DFT results

1. cluster of 6 Cu atoms on the 2×1-reconstructed Si(100) surface with one Cl adsorbed on each dimer atom, lowest total energy among the structures sampled, no cluster-surface reaction: DFT-PBEsol (remark: the same calculation in r2SCAN+rVV10 missed its lab check; an atom lies within the surface; a larger cell may hold a lower, longer shape; rests on an intact structure that is metastable against reacting with the surface) E_3 + E_3 − EN (adsorbed clusters, N the total number of atoms) 0.53 eV